Simulation summary

Within r2SCAN meta-GGA, CaNd5P2S4 (space group C2/m) is found to have a minimum plasma energy over polarizations of 4.25 eV, a ratio of the second-largest to the largest principal plasma energy of 0.88, a flat-surface solar absorptance of 50 %, a daylight transmittance at a film thickness of 10 nm of 85 %, a negative of the ratio of the real to the imaginary part of the permittivity at 633 nm of 0.00 and an optical reflectivity at a wavelength of 633 nm of 4 %.
Sc4SbSeBr4 (space group No. 13) was studied in r2SCAN meta-GGA, where its minimum plasma energy over polarizations equals 0.31 eV, its ratio of the second-largest to the largest principal plasma energy equals 1, its flat-surface solar absorptance equals 63 %, its daylight transmittance at a film thickness of 200 nm equals 8 %, its negative of the ratio of the real to the imaginary part of the permittivity at 555 nm equals 0.00 and its optical reflectivity at a wavelength of 555 nm equals 10 %.
Within r2SCAN meta-GGA, TaS2 (space group P63mc) is found to have a minimum plasma energy over polarizations of 0.54 eV, a ratio of the second-largest to the largest principal plasma energy of 1, a flat-surface solar absorptance of 70 %, a daylight transmittance at a film thickness of 10 nm of 72 %, a negative of the ratio of the real to the imaginary part of the permittivity at 633 nm of 0.00 and an optical reflectivity at a wavelength of 633 nm of 22 %.
Ba2Nb2O5 (space group P4/mmm) was studied in r2SCAN meta-GGA, where its minimum plasma energy over polarizations equals 2.91 eV, its ratio of the second-largest to the largest principal plasma energy equals 1, its flat-surface solar absorptance equals 44 %, its daylight transmittance at a film thickness of 10 nm equals 66 %, its negative of the ratio of the real to the imaginary part of the permittivity at 633 nm equals 0.50 and its optical reflectivity at a wavelength of 633 nm equals 55 %.
Ca11Bi2O11 (space group No. 139) was studied in r2SCAN meta-GGA, where its minimum plasma energy over polarizations equals 0.07 eV, its ratio of the second-largest to the largest principal plasma energy equals 1, its flat-surface solar absorptance equals 41 %, its daylight transmittance at a film thickness of 10 nm equals 97 %, its negative of the ratio of the real to the imaginary part of the permittivity at 633 nm equals 0.52 and its optical reflectivity at a wavelength of 633 nm equals 67 %.
ScAg3 (space group I4/mmm) (wavelength: 633, thickness: 10) was studied in r2SCAN meta-GGA, where its minimum plasma energy over polarizations equals 3.38 eV, its ratio of the second-largest to the largest principal plasma energy equals 1, its optical reflectivity at a wavelength of 633 nm equals 54 %, its negative of the ratio of the real to the imaginary part of the permittivity at 633 nm equals 0.14, its L* equals 74 and its a* equals 6.
CaBi3O6 (space group No. 148) was studied in r2SCAN meta-GGA, where its minimum plasma energy over polarizations equals 1.04 eV, its ratio of the second-largest to the largest principal plasma energy equals 0.24, its flat-surface solar absorptance equals 74 %, its daylight transmittance at a film thickness of 10 nm equals 83 %, its negative of the ratio of the real to the imaginary part of the permittivity at 633 nm equals 0.00 and its optical reflectivity at a wavelength of 633 nm equals 15 %.
Within r2SCAN meta-GGA, SrNd3Te4 (space group No. 166) is found to have a minimum plasma energy over polarizations of 2.22 eV, a ratio of the second-largest to the largest principal plasma energy of 1, a flat-surface solar absorptance of 50 %, a daylight transmittance at a film thickness of 10 nm of 86 %, a negative of the ratio of the real to the imaginary part of the permittivity at 633 nm of 0.00 and an optical reflectivity at a wavelength of 633 nm of 20 %.
CaSc3O5 (space group No. 63) was studied in r2SCAN meta-GGA, where its minimum plasma energy over polarizations equals 0.99 eV, its ratio of the second-largest to the largest principal plasma energy equals 0.38, its flat-surface solar absorptance equals 66 %, its daylight transmittance at a film thickness of 10 nm equals 96 %, its negative of the ratio of the real to the imaginary part of the permittivity at 633 nm equals 0.00 and its optical reflectivity at a wavelength of 633 nm equals 28 %.
HfN (space group No. 194) (wavelength: 1000, thickness: 10) was studied in r2SCAN meta-GGA, where its minimum plasma energy over polarizations equals 2.10 eV, its ratio of the second-largest to the largest principal plasma energy equals 0.64, its optical transmission window width above the lowest-energy plasmon equals 0.00 eV, its optical reflectivity at a wavelength of 1000 nm equals 57 %, its negative of the ratio of the real to the imaginary part of the permittivity at 1000 nm equals 0.00 and its L* equals 85.
Within r2SCAN meta-GGA, Sr2CuAlO5 (space group Ima2) (wavelength: 555, thickness: 200) is found to have a minimum plasma energy over polarizations of 1.54 eV, a ratio of the second-largest to the largest principal plasma energy of 0.99, an optical reflectivity at a wavelength of 555 nm of 24 %, a negative of the ratio of the real to the imaginary part of the permittivity at 555 nm of 0.00, a L* of 58 and an a* of -2.
Within r2SCAN meta-GGA, Ba2C6F3 (space group No. 164) is found to have a minimum plasma energy over polarizations of 0.40 eV, a ratio of the second-largest to the largest principal plasma energy of 1, a flat-surface solar absorptance of 50 %, a daylight transmittance at a film thickness of 10 nm of 95 %, a negative of the ratio of the real to the imaginary part of the permittivity at 633 nm of 0.00 and an optical reflectivity at a wavelength of 633 nm of 62 %.